crystal & case & method & internuclear distance of the scissile Si–Cl bond to the leaving group [angstrom] & magnitude of the unstable-mode frequency [cm⁻¹] & forming Si–F bond distance [angstrom] & forming bond–leaving group bond angle [°] \\
\hline
transition state in the aqueous cleavage of the Si-Cl bond of Si(SiH3)3-Cl (a cluster model of silicon after a halogen's etch) by HF & no further explicit waters, etchant at 1 mol/L, direct path with no adduct; at this point: Si-F forms, Si-Cl breaks and H transfer & B3LYP-D4/C-PCM & 2.698 & 231 & 2.237 & 65 \\